Computed values

MnCuS₄ (space group P2₁/c)
functional: r2SCAN
principal component of the electric field gradient at the copper site: -0.36 ×10²¹ V/m²
electric field gradient asymmetry η at the copper nucleus: 0.64
magnitude of C_Q(Cu): 1.93 MHz
highest ν_NQR(Cu): 1.03 MHz
principal component of the electric field gradient at the manganese site: -1.10 ×10²¹ V/m²
electric field gradient asymmetry η at the manganese nucleus: 0.56

PtRhLa₃ (space group P2₁/m)
functional: r2SCAN
principal component of the electric field gradient at the rhodium site: 5.61 ×10²¹ V/m²
electric field gradient asymmetry η at the rhodium nucleus: 0.36

Mn₄ScP₂ (space group P4₂/mnm)
functional: r2SCAN
principal component of the electric field gradient at the scandium site: -0.62 ×10²¹ V/m²
electric field gradient asymmetry η at the scandium nucleus: 0.02
magnitude of C_Q(Sc): 3.31 MHz
highest ν_NQR(Sc): 0.709 MHz
principal component of the electric field gradient at the manganese site: -3.67 ×10²¹ V/m²
electric field gradient asymmetry η at the manganese nucleus: 0.19

Sn₃Ti₁₂Sb (space group Pmmm)
functional: r2SCAN
principal component of the electric field gradient at the antimony site: 0.02 ×10²¹ V/m²

CaFe₂Sb₂P₆O₂₄ (space group R3̄)
functional: r2SCAN+U
principal component of the electric field gradient at the calcium site: -5.26 ×10²¹ V/m²
electric field gradient asymmetry η at the calcium nucleus: 0.00
magnitude of C_Q(Ca): 5.19 MHz
highest ν_NQR(Ca): 1.11 MHz
principal component of the electric field gradient at the iron site: -0.75 ×10²¹ V/m²
electric field gradient asymmetry η at the iron nucleus: 0.00

Al₉Ni₃Sr₂ (space group C2/c)
functional: r2SCAN
principal component of the electric field gradient at the strontium site: 0.66 ×10²¹ V/m²
electric field gradient asymmetry η at the strontium nucleus: 0.68
magnitude of C_Q(Sr): 4.86 MHz
highest ν_NQR(Sr): 0.780 MHz

ZrRb₂Cl₄F₂ (space group C2/m)
functional: r2SCAN+rVV10
principal component of the electric field gradient at the rubidium site: 2.60 ×10²¹ V/m²
electric field gradient asymmetry η at the rubidium nucleus: 0.73
magnitude of C_Q(Rb): 8.39 MHz
highest ν_NQR(Rb): 4.55 MHz
principal component of the electric field gradient at the zirconium site: -16.7 ×10²¹ V/m²
electric field gradient asymmetry η at the zirconium nucleus: 0.04

TlY2AgS4 (space group Cmcm)
functional: r2SCAN
principal component of the electric field gradient at the thallium site: 10.4 ×10²¹ V/m²
electric field gradient asymmetry η at the thallium nucleus: 0.31
principal component of the electric field gradient at the silver site: -1.66 ×10²¹ V/m²
electric field gradient asymmetry η at the silver nucleus: 0.01
principal component of the electric field gradient at the yttrium site: 1.65 ×10²¹ V/m²
electric field gradient asymmetry η at the yttrium nucleus: 0.89

Pd₃NiTi₈ (space group P4/mmm)
functional: r2SCAN
principal component of the electric field gradient at the nickel site: -2.48 ×10²¹ V/m²
electric field gradient asymmetry η at the nickel nucleus: 0.00
magnitude of C_Q(Ni): 9.70 MHz
highest ν_NQR(Ni): 4.85 MHz

RbSbOSe (space group Cc)
functional: r2SCAN+rVV10
principal component of the electric field gradient at the selenium site: 31.2 ×10²¹ V/m²
electric field gradient asymmetry η at the selenium nucleus: 0.36

ZnSiP (space group C2/m)
functional: r2SCAN
principal component of the electric field gradient at the phosphorus site: 5.45 ×10²¹ V/m²
electric field gradient asymmetry η at the phosphorus nucleus: 0.11

Y₆C₂Se₃S (space group C2/m)
functional: r2SCAN
principal component of the electric field gradient at the carbon site: -0.24 ×10²¹ V/m²
electric field gradient asymmetry η at the carbon nucleus: 0.77
principal component of the electric field gradient at the sulfur site: 1.02 ×10²¹ V/m²
electric field gradient asymmetry η at the sulfur nucleus: 0.58
magnitude of C_Q(S): 1.71 MHz
highest ν_NQR(S): 0.901 MHz

Ga₆Ni₃La₂ (space group P6̄2m)
functional: r2SCAN
principal component of the electric field gradient at the lanthanum site: -4.71 ×10²¹ V/m²
electric field gradient asymmetry η at the lanthanum nucleus: 0.00
magnitude of C_Q(La): 23.4 MHz
highest ν_NQR(La): 5.02 MHz
principal component of the electric field gradient at the nickel site: -1.48 ×10²¹ V/m²
electric field gradient asymmetry η at the nickel nucleus: 0.07

NiSc₂Si₂ (space group P4/mbm)
functional: r2SCAN
principal component of the electric field gradient at the scandium site: -1.90 ×10²¹ V/m²
electric field gradient asymmetry η at the scandium nucleus: 0.02
magnitude of C_Q(Sc): 10.1 MHz
highest ν_NQR(Sc): 2.17 MHz
principal component of the electric field gradient at the nickel site: -6.49 ×10²¹ V/m²
electric field gradient asymmetry η at the nickel nucleus: 0.00

NbMnO₃F (space group P2₁/m)
functional: r2SCAN+U
principal component of the electric field gradient at the manganese site: -8.11 ×10²¹ V/m²
electric field gradient asymmetry η at the manganese nucleus: 0.68
magnitude of C_Q(Mn): 64.7 MHz
highest ν_NQR(Mn): 18.1 MHz
principal component of the electric field gradient at the niobium site: 5.95 ×10²¹ V/m²
electric field gradient asymmetry η at the niobium nucleus: 0.43

Chevrel-phase Mo₆PbSe₈
functional: r2SCAN
principal component of the electric field gradient at the lead site: -18.3 ×10²¹ V/m²
electric field gradient asymmetry η at the lead nucleus: 0.00
principal component of the electric field gradient at the molybdenum site: -2.86 ×10²¹ V/m²
electric field gradient asymmetry η at the molybdenum nucleus: 0.62
magnitude of C_Q(Mo): 1.52 MHz
highest ν_NQR(Mo): 0.429 MHz